| Compound | Space group | Theory | Result | measured |
|---|---|---|---|---|
| Au6BaGe4 | P1 | DFT-r2SCAN | density of electronic states at ε_F 0.29 per eV per atom | - |
| AlO6PaSr2 | P21/c | DFT-r2SCAN | magnitude of the Al quadrupole coupling constant 0.353 MHz; maximum aluminum nuclear quadrupole resonance (NQR) frequency 0.097 MHz; principal EFG component V_zz at the Pa site -7.23 ×10²¹ V/m²; quadrupole asymmetry parameter for protactinium 0.78 | - |
| GaTiZnZr | I-4m2 | DFT-r2SCAN | log-log slope of magnetic moment versus volume 2.03; bulk modulus of elasticity 113 GPa | - |
| Ba2Nb3O12W | R-3m | r2SCAN+U | modulus of rigidity 72.9 GPa; E-modulus 175 GPa; Poisson's ratio σ 0.20; D_calc 5.46 g/cc; bulk modulus of elasticity 96.3 GPa; universal elastic anisotropy index 0.08 | - |
| Ni2O24P6Ti3V | P1 | r2SCAN+U | electron occupation of the 3d subshell per nickel atom 8.2; occupied Ni 3d band center relative to the valence band maximum -5.47 eV; electron occupation of the 3d subshell per titanium atom 2.0; occupied Ti 3d band center relative to the valence band maximum -5.75 eV; electron occupation of the 3d subshell per vanadium atom 3.0; occupied V 3d band center relative to the valence band maximum -3.22 eV | - |
| B4MgNi4 | P42/n | DFT-r2SCAN | atomic volume 9.8 Å³/atom | - |
| AlCrW | Pnma | DFT-r2SCAN | atomic volume 14.2 Å³/atom | - |
| montroydite (HgO) | Pnma | r2SCAN+rVV10 | modulus of rigidity 15.8 GPa; E-modulus 43.0 GPa; Poisson's ratio σ 0.36; D_calc 11.2 g/cc; bulk modulus of elasticity 47.4 GPa; universal elastic anisotropy index 1.3 | density 11.1 g/cm³ (montroydite), bulk modulus 44 GPa |
| CoIr5 | Amm2 | DFT-r2SCAN | density of electronic states at ε_F 0.98 per eV per atom | - |
| Cu5Ga2Mn | P4/mmm | DFT-r2SCAN | heat of formation -0.10 eV atom⁻¹ | - |
| C2H8N4O3 | P21/c | DFT-HSE06 | calculated E_g (direct) 6.99 eV; calculated fundamental gap including spin–orbit effects 6.93 eV | - |
| BiCa2NSr | P4/mmm | r2SCAN+rVV10 shifted to the HSE06 gap | ordinary-ray index of refraction at a wavelength of 589 nm 3.41; n_c(589 nm) 3.43 | - |
| AlFe2Rh3 | Cmmm | DFT-r2SCAN | mean Bader atomic volume of iron 10.2 Å^3; mean Bader atomic volume of rhodium 18.1 Å^3; mean Bader atomic volume of aluminum 5.3 Å^3 | - |
| O6PuRb2Tl | I4/mmm | DFT-r2SCAN | electron mass m* in the basal (ab) plane 7.8 mₑ; m_e* along c 0.75 mₑ | - |
| AtCl2CsCu2 | P21/m | r2SCAN+rVV10 | calculated band gap 2.02 eV | - |
| CuMnRbS3 | P21/m | DFT-r2SCAN | mean Bader charge on rubidium atoms 0.82 e; mean Bader charge on copper atoms 0.51 e; mean Bader charge on manganese atoms 1.35 e; mean Bader charge on sulfur atoms -0.89 e | - |